Within SevenNet-0 (machine-learned potential), the (010) surface of MgZn3O4 (Amm2) (11.9 Å film) is found to have a surface energy of 2.4 J/m².
A (111) slab of L12 TiZn3 (film thickness 11.1 Å) was studied in DFT (LDA) (remark: doubtful: it includes the strain energy of another functional's geometry), where its surface energy equals 1.8 J/m².
Within DFT (r2SCAN), a (110) slab of zinc-blende HgSe (#216) (film thickness 17.4 Å) is found to have a surface energy of 0.2 J/m².
Within DFT (LDA), a (110) slab of Pt2Mo-type VNi2 (#71) (film thickness 6.1 Å) (remark: doubtful: it includes the strain energy of another functional's geometry) is found to have a surface energy of 3.0 J/m².
The (11-20) surface of MgZnSe2 (P3m1) (6.2 Å film) was studied in DFT-PBE, where its surface energy equals 0.4 J/m².
The (001) surface of Ni2Cu3 (C2/m) (15.9 Å film) was studied in MACE-MPA-0 (machine-learned potential), where its surface energy equals 2.3 J/m².
The (110) surface of zinc-blende MgSe (F-43m) (8.4 Å film) was studied in vdW-DF, where its surface energy equals 0.6 J/m².
Within DFT-PBE, a (11-20) slab of ferroelectric LiTaO3 (film thickness 10.3 Å) (remark: doubtful: it includes the strain energy of another functional's geometry) is found to have a surface energy of 1.2 J/m².
The (110) surface of TiTaC (Imma) (4.3 Å film) was studied in DFT-PBEsol, where its surface energy equals 2.3 J/m².
Within DFT-PBE, the (11-20) surface of Pb5S2Se2Te (R-3m) (8.6 Å film) (remark: doubtful: it includes the strain energy of another functional's geometry) is found to have a surface energy of 0.2 J/m².
A (101) slab of Ir2ZnB2 (#139) (film thickness 8.6 Å) was studied in MACE-MPA-0 (machine-learned potential), where its surface energy equals 1.9 J/m².
Within DFT-PBE, a (001) slab of FeMoSi2 (#4) (film thickness 9.4 Å) (remark: doubtful: it includes the strain energy of another functional's geometry) is found to have a surface energy of 2.4 J/m².